Q: What does DD-PBE0 on HSE06 geometries give for an Y–Y defect pair (Y_La–Y_La) in hexagonal La2O3 in P-3m1 (charge +1, spin 1/2, about Cs symmetry, nucleus: La with 7 O at 2.37 to 2.71 Å, 4.34 Å from the atom with the most spin)?
A: The net spin on the atom (in its Voronoi cell) is 0.002 electrons.

Q: What does r²SCAN on HSE06 geometries give for a P–vacancy defect pair (P_Si–V_C) in beta-SiC (3C polytype, charge 0, spin 1/2, about Cs symmetry, nucleus: C with 4 Si at 1.88 to 1.91 Å, 4.79 Å from the atom with the most spin, mean of 2 alike)?
A: The net spin on the atom (in its Voronoi cell) is 0.034 electrons.